Simulation summary

Sc2Mn4Ga3C3 in C2/c / r2SCAN / electrons per atom (filled shells, Sc 3d) 1.9 / band centre from the Fermi level (filled shells, Sc 3d) -2.79 eV / electrons per atom (filled shells, Mn 3d) 5.7 / band centre from the Fermi level (filled shells, Mn 3d) -2.90 eV / electrons per atom (filled shells, Ga 4s) 1.1 / band centre from the Fermi level (filled shells, Ga 4s) -7.32 eV